Computed values

monoclinic CaMg₂Fe₂O₅ in Cm by PBE+U => calculated gap between filled and empty bands at the mesh's k-points, which can be wider than the band gap (0 if under 0.1 eV) 2.79 eV
orthorhombic Lu₅Fe₂In₄ in Pbam by DFT (PBE) => calculated gap between filled and empty bands at the mesh's k-points, which can be wider than the band gap (0 if under 0.1 eV) 0.00 eV
orthorhombic BaEuPbP₂ in Cmc2₁ by PBE+U => calculated gap between filled and empty bands at the mesh's k-points, which can be wider than the band gap (0 if under 0.1 eV) 0.36 eV
orthorhombic Li₃EuAl₈ in Cmmm by PBE+U => calculated gap between filled and empty bands at the mesh's k-points, which can be wider than the band gap (0 if under 0.1 eV) 0.00 eV
NaNiNbO4 in P4322 by r2SCAN meta-GGA => calculated gap between filled and empty bands at the mesh's k-points, which can be wider than the band gap (0 if under 0.1 eV) 1.52 eV
hexagonal Rb₃Mn₂CoF₉ in P6₃/mmc by PBE+U => calculated gap between filled and empty bands at the mesh's k-points, which can be wider than the band gap (0 if under 0.1 eV) 3.42 eV
Sr3Ni2WO9 in P-3m1 by r2SCAN meta-GGA => calculated gap between filled and empty bands at the mesh's k-points, which can be wider than the band gap (0 if under 0.1 eV) 0.00 eV
orthorhombic Sr₄CoNbO₈ in Cmmm by r2SCAN meta-GGA => calculated gap between filled and empty bands at the mesh's k-points, which can be wider than the band gap (0 if under 0.1 eV) 1.44 eV
orthorhombic CsNi₂F₇ in Cmmm by PBE+U => calculated gap between filled and empty bands at the mesh's k-points, which can be wider than the band gap (0 if under 0.1 eV) 1.68 eV
monoclinic Y₄MnO₇ in C2/m by PBE+U => calculated gap between filled and empty bands at the mesh's k-points, which can be wider than the band gap (0 if under 0.1 eV) 1.91 eV
tetragonal Ta₅Ni₄P₄ in I4/m by DFT (PBE) => calculated gap between filled and empty bands at the mesh's k-points, which can be wider than the band gap (0 if under 0.1 eV) 0.00 eV
tetragonal NaFeTi₂O₆ in P4mm by r2SCAN meta-GGA => calculated gap between filled and empty bands at the mesh's k-points, which can be wider than the band gap (0 if under 0.1 eV) 1.01 eV
cubic LiEu₄B₃N₆ in Im3̄m by PBE+U => calculated gap between filled and empty bands at the mesh's k-points, which can be wider than the band gap (0 if under 0.1 eV) 0.46 eV
orthorhombic LaVSb₃ in Pbcm by DFT (PBE) => calculated gap between filled and empty bands at the mesh's k-points, which can be wider than the band gap (0 if under 0.1 eV) 0.00 eV
monoclinic TlNiO₂F₂ in P2₁/m by PBE+U => calculated gap between filled and empty bands at the mesh's k-points, which can be wider than the band gap (0 if under 0.1 eV) 0.00 eV
orthorhombic NiFe₂Cr₂O₈ in Cmce by r2SCAN meta-GGA => calculated gap between filled and empty bands at the mesh's k-points, which can be wider than the band gap (0 if under 0.1 eV) 0.33 eV